Simulation summary

## AsLa2P(11-20) surface in R-3m, 8.5 Å thick
r²SCAN results
surface energy per unit area: 1.19 J m-2